Computed values

aqueous [Bi(C2H5O7P2)(H2O)4], roughly pentagonal bipyramidal, singlet, ligand bound by 1 alcohol O and 2 phosphoryl O, protonated at phosphoryl O ×2; ligand, in any protonation state: 1-hydroxyethane-1,1-diphosphonate; B3LYP-D4/C-PCM with no outer waters; Bi–O (ligand alcohol) bond distance: 2.193 Å; Bi–O(phosphoryl) bond length: 2.347 Å; shortest Bi–Ow bond distance: 2.566 Å; maximum Bi–O(water) bond length: 2.741 Å